DFT results

Task: estimate the r2SCAN+rVV10 result for the reaction HfCp(NMe2)3 → C11H22HfN3* + H* (by C-H scission; HfCp(NMe2)3 = (cyclopentadienyl)tris(dimethylamido)hafnium) at a full inhibitor layer of (dimethylamino)dimethyl(octyl)silane (bound by SiMe2(nOct)(NMe2) → SiC12H28N* + ½ H2; 1.3 per nm²), less one molecule per cell, on bare Cu(111) slab (1.48 nm² cell).
Answer: Bader charge on the reacting Cu atom in the transition state 0.05 e, Bader charge on the reacting C atom in the transition state 0.59 e and Bader charge on the reacting H atom in the transition state -0.26 e